When ReMoO6 (P4/mmm) (-1% biaxial strain in the (001) plane) is calculated with DFT-PBEsol, the a is 3.738 Å, the lattice constant c is 7.575 Å, the mass per unit volume is 5.932 g/cm³, the mean nearest-neighbour (NN) spacing is 1.868 Å, the min. Mo–1NN distance is 1.869 Å and the longest Mo bond length in the first coordination shell is 1.920 Å.
When Ti2SiGe (Pmmm) (+3% biaxial strain in the (001) plane) is calculated with DFT-PBEsol (remark: doubtful), the elastic strain energy is 15.83 meV/atom.